DFT results

hybrid DFT (HSE06) predicts that BaLu₂PdO₅ (No. 127) has a calculated direct band gap of 3.89 eV.
DFT (r2SCAN) gives Li2Ta2Se3S (P3m1) a calculated direct band gap of 1.34 eV.
r2SCANh gives Na₂TiO₃ (No. 36) a calculated direct band gap of 5.66 eV, a volumetric mass density of 2.74 g/cm^3 and a ΔE vs. competing phases of 36 meV atom⁻¹. Measurements on Na2TiO3 (phase not stated) find a density of 3.19 g/cm³.
DFT (r2SCAN) gives NaWAsO₆ (No. 149) a calculated direct band gap of 2.62 eV.
hybrid DFT (HSE06) predicts that arsenic trisulfide (As₂S₃) (No. 8) has a calculated direct band gap of 2.52 eV. When As2S3 (phase not stated) is measured, the smallest direct gap is 2.9 eV (single crystal, optical absorption and reflectivity).
hybrid DFT (HSE06) gives LuAgF₄ (No. 8) a calculated direct band gap of 4.46 eV, a volumetric mass density of 7.77 g/cm^3 and a ΔE vs. competing phases of 19 meV atom⁻¹.
r2SCAN+rVV10 predicts that OsC₂O₂Cl₂ (No. 15) has a calculated direct band gap of 3.32 eV.
hybrid DFT (HSE06) predicts that Cs₃Ag₃Bi₂ (No. 217) has a calculated direct band gap of 0.85 eV.
hybrid DFT (HSE06) gives manganese disulfide (MnS₂) (No. 58) a calculated direct band gap of 1.14 eV.
hybrid DFT (HSE06) gives Hg₃SO₄ (No. 2) a calculated direct band gap of 2.78 eV.
DFT (r2SCAN) predicts that cobalt(II,III) oxide (Co₃O₄) (No. 186) has a calculated direct band gap of 0.77 eV.
DFT (r2SCAN) gives BiTaO3Te (P21/m) a calculated direct band gap of 1.36 eV.